When Cu$_{15}$AuAl$_{4}$ intermetallic (P4/mmm) is calculated with DFT (r2SCAN), the plasma frequency is 7.50 eV, the rms Fermi velocity is 9.62 ×10⁵ m/s, the resistivity times mean free path is 8.69 ×10⁻¹⁶ Ω m², the lowest plasma frequency is 7.23 eV, the highest plasma frequency is 7.63 eV and the resistivity times mean free path along best axis is 8.35 ×10⁻¹⁶ Ω m². We ran r2SCAN+rVV10 on Sn$_{2}$Te$_{2}$Se (R$\bar{3}$m) and found that its plasma frequency is 3.42 eV, its rms Fermi velocity is 5.67 ×10⁵ m/s, its resistivity times mean free path is 25.3 ×10⁻¹⁶ Ω m², its lowest plasma frequency is 3.12 eV, its highest plasma frequency is 3.57 eV and its resistivity times mean free path along best axis is 24.4 ×10⁻¹⁶ Ω m². We ran r2SCAN+rVV10 on Ga$_{2}$GeBi (I$\bar{4}$2d) and found that its plasma frequency is 4.91 eV, its rms Fermi velocity is 7.02 ×10⁵ m/s, its resistivity times mean free path is 16.3 ×10⁻¹⁶ Ω m², its lowest plasma frequency is 4.90 eV, its highest plasma frequency is 4.92 eV and its resistivity times mean free path along best axis is 16.0 ×10⁻¹⁶ Ω m². When Mo2Mn4Ga3C3 (C2/c) is calculated with DFT (r2SCAN), the plasma frequency is 2.71 eV, the rms Fermi velocity is 3.08 ×10⁵ m/s, the resistivity times mean free path is 22.6 ×10⁻¹⁶ Ω m², the lowest plasma frequency is 2.21 eV, the highest plasma frequency is 3.00 eV and the resistivity times mean free path along best axis is 19.2 ×10⁻¹⁶ Ω m². We ran DFT (r2SCAN) on Zr$_{2}$TiInO (zirconium titanium indium oxide) (P4/mmm) and found that its plasma frequency is 2.69 eV, its rms Fermi velocity is 3.00 ×10⁵ m/s, its resistivity times mean free path is 21.8 ×10⁻¹⁶ Ω m², its lowest plasma frequency is 2.06 eV, its highest plasma frequency is 2.96 eV and its resistivity times mean free path along best axis is 18.8 ×10⁻¹⁶ Ω m². When Ba2Rh3AgSn4 (P-4m2) is calculated with DFT (r2SCAN), the plasma frequency is 3.73 eV, the rms Fermi velocity is 4.44 ×10⁵ m/s, the resistivity times mean free path is 16.6 ×10⁻¹⁶ Ω m², the lowest plasma frequency is 2.20 eV, the highest plasma frequency is 4.29 eV and the resistivity times mean free path along best axis is 12.5 ×10⁻¹⁶ Ω m². When HfTi$_{2}$Zn$_{9}$ intermetallic (R$\bar{3}$m) is calculated with DFT (r2SCAN), the plasma frequency is 2.76 eV, the rms Fermi velocity is 3.50 ×10⁵ m/s, the resistivity times mean free path is 24.9 ×10⁻¹⁶ Ω m², the lowest plasma frequency is 2.74 eV, the highest plasma frequency is 2.82 eV and the resistivity times mean free path along best axis is 24.4 ×10⁻¹⁶ Ω m². We ran DFT (r2SCAN) on Ca$_{2}$Pd$_{6}$Sb$_{3}$ (calcium palladium antimonide) (P$\bar{6}$2m) and found that its plasma frequency is 3.00 eV, its rms Fermi velocity is 5.22 ×10⁵ m/s, its resistivity times mean free path is 30.6 ×10⁻¹⁶ Ω m², its lowest plasma frequency is 2.79 eV, its highest plasma frequency is 3.37 eV and its resistivity times mean free path along best axis is 22.0 ×10⁻¹⁶ Ω m². We ran DFT (r2SCAN) on TaMn$_{4}$Pt$_{15}$ intermetallic (P4/mmm) and found that its plasma frequency is 3.82 eV, its rms Fermi velocity is 3.58 ×10⁵ m/s, its resistivity times mean free path is 14.0 ×10⁻¹⁶ Ω m², its lowest plasma frequency is 3.29 eV, its highest plasma frequency is 4.06 eV and its resistivity times mean free path along best axis is 12.5 ×10⁻¹⁶ Ω m². When Mg$_{2}$NiAl$_{3}$ intermetallic (P6$_{3}$/mmc) is calculated with DFT (r2SCAN), the plasma frequency is 5.18 eV, the rms Fermi velocity is 7.64 ×10⁵ m/s, the resistivity times mean free path is 14.9 ×10⁻¹⁶ Ω m², the lowest plasma frequency is 4.43 eV, the highest plasma frequency is 5.51 eV and the resistivity times mean free path along best axis is 13.8 ×10⁻¹⁶ Ω m². When BaCaAu2Ga2 (P-3m1) is calculated with DFT (r2SCAN), the plasma frequency is 4.39 eV, the rms Fermi velocity is 5.05 ×10⁵ m/s, the resistivity times mean free path is 15.2 ×10⁻¹⁶ Ω m², the lowest plasma frequency is 1.44 eV, the highest plasma frequency is 5.28 eV and the resistivity times mean free path along best axis is 10.7 ×10⁻¹⁶ Ω m². We ran DFT (r2SCAN) on Y$_{2}$CuAu intermetallic (Amm2) and found that its plasma frequency is 3.74 eV, its rms Fermi velocity is 4.09 ×10⁵ m/s, its resistivity times mean free path is 15.3 ×10⁻¹⁶ Ω m², its lowest plasma frequency is 3.23 eV, its highest plasma frequency is 4.18 eV and its resistivity times mean free path along best axis is 12.5 ×10⁻¹⁶ Ω m². We ran DFT (r2SCAN) on CaCoRuAs$_{2}$ (calcium cobalt ruthenium arsenide) (I$\bar{4}$m2) and found that its plasma frequency is 3.78 eV, its rms Fermi velocity is 4.86 ×10⁵ m/s, its resistivity times mean free path is 17.4 ×10⁻¹⁶ Ω m², its lowest plasma frequency is 3.74 eV, its highest plasma frequency is 3.80 eV and its resistivity times mean free path along best axis is 17.1 ×10⁻¹⁶ Ω m². When Sr$_{6}$Ag$_{5}$In intermetallic (Immm) is calculated with DFT (r2SCAN), the plasma frequency is 3.89 eV, the rms Fermi velocity is 4.94 ×10⁵ m/s, the resistivity times mean free path is 17.5 ×10⁻¹⁶ Ω m², the lowest plasma frequency is 3.40 eV, the highest plasma frequency is 4.30 eV and the resistivity times mean free path along best axis is 14.7 ×10⁻¹⁶ Ω m². We ran DFT (r2SCAN) on Ca2Ir2Si2B (C2/m) and found that its plasma frequency is 3.21 eV, its rms Fermi velocity is 5.75 ×10⁵ m/s, its resistivity times mean free path is 29.3 ×10⁻¹⁶ Ω m², its lowest plasma frequency is 1.98 eV, its highest plasma frequency is 3.83 eV and its resistivity times mean free path along best axis is 22.5 ×10⁻¹⁶ Ω m². We ran DFT (r2SCAN) on FeNi5Pt6 (Cmmm) and found that its plasma frequency is 6.02 eV, its rms Fermi velocity is 4.77 ×10⁵ m/s, its resistivity times mean free path is 8.32 ×10⁻¹⁶ Ω m², its lowest plasma frequency is 5.58 eV, its highest plasma frequency is 6.26 eV and its resistivity times mean free path along best axis is 7.73 ×10⁻¹⁶ Ω m². We ran DFT (r2SCAN) on full-Heusler Co$_{2}$HfSi and found that its plasma frequency is 3.20 eV, its rms Fermi velocity is 5.48 ×10⁵ m/s, its resistivity times mean free path is 26.8 ×10⁻¹⁶ Ω m² and its spin polarisation of current is 100 %. We ran DFT (r2SCAN) on Sc$_{5}$Pd$_{4}$Zn intermetallic (P4/mmm) and found that its plasma frequency is 5.42 eV, its rms Fermi velocity is 5.47 ×10⁵ m/s, its resistivity times mean free path is 9.52 ×10⁻¹⁶ Ω m², its lowest plasma frequency is 4.77 eV, its highest plasma frequency is 5.72 eV and its resistivity times mean free path along best axis is 8.85 ×10⁻¹⁶ Ω m². We ran DFT (r2SCAN) on In$_{2}$Ga$_{3}$Sn$_{2}$ intermetallic (P$\bar{1}$) and found that its plasma frequency is 5.88 eV, its rms Fermi velocity is 9.66 ×10⁵ m/s, its resistivity times mean free path is 14.9 ×10⁻¹⁶ Ω m², its lowest plasma frequency is 4.67 eV, its highest plasma frequency is 7.35 eV and its resistivity times mean free path along best axis is 10.4 ×10⁻¹⁶ Ω m². When Sc$_{4}$GeSeS$_{2}$ (P2/m) is calculated with DFT (r2SCAN), the plasma frequency is 4.10 eV, the rms Fermi velocity is 5.83 ×10⁵ m/s, the resistivity times mean free path is 17.8 ×10⁻¹⁶ Ω m², the lowest plasma frequency is 3.66 eV, the highest plasma frequency is 4.47 eV and the resistivity times mean free path along best axis is 15.9 ×10⁻¹⁶ Ω m². We ran DFT (r2SCAN) on EuAl2Si2 (P-3m1) and found that its plasma frequency is 2.43 eV, its rms Fermi velocity is 3.86 ×10⁵ m/s, its resistivity times mean free path is 37.8 ×10⁻¹⁶ Ω m², its lowest plasma frequency is 1.58 eV, its highest plasma frequency is 2.76 eV and its resistivity times mean free path along best axis is 31.4 ×10⁻¹⁶ Ω m². We ran DFT (r2SCAN) on HfRuAl (P-62m) and found that its plasma frequency is 3.41 eV, its rms Fermi velocity is 3.35 ×10⁵ m/s, its resistivity times mean free path is 15.4 ×10⁻¹⁶ Ω m², its lowest plasma frequency is 3.27 eV, its highest plasma frequency is 3.68 eV and its resistivity times mean free path along best axis is 13.4 ×10⁻¹⁶ Ω m². When Cu$_{14}$AuGa intermetallic (Amm2) is calculated with DFT (r2SCAN), the plasma frequency is 6.69 eV, the rms Fermi velocity is 8.42 ×10⁵ m/s, the resistivity times mean free path is 9.85 ×10⁻¹⁶ Ω m², the lowest plasma frequency is 6.54 eV, the highest plasma frequency is 6.90 eV and the resistivity times mean free path along best axis is 9.48 ×10⁻¹⁶ Ω m². We ran DFT (r2SCAN) on Ca$_{8}$Rh$_{3}$Au$_{2}$ intermetallic (Cmmm) and found that its plasma frequency is 1.96 eV, its rms Fermi velocity is 3.65 ×10⁵ m/s, its resistivity times mean free path is 48.6 ×10⁻¹⁶ Ω m², its lowest plasma frequency is 1.72 eV, its highest plasma frequency is 2.20 eV and its resistivity times mean free path along best axis is 39.7 ×10⁻¹⁶ Ω m².